Computed values

At the r²SCAN level, an O atom (bonded to 1 In, 1 Ga and 1 Zn; 3.43 Å from the defect) at an O vacancy (charge 0; the missing O was bonded to 3 In; nearest metals In at 1.7 Å, In at 1.8 Å, In at 2.1 Å, Zn at 3.1 Å and In at 3.2 Å) in amorphous InGaZnO4 (remark: not checked against measurements; a learned potential made the glass; with the core hole its sign may differ) shows an initial-state ΔBE(O 1s) vs. the O mean in the defect-free film of -0.36 eV and an initial-state O 1s core-level binding energy shift relative to the same atom in the defect-free structure of 0.12 eV.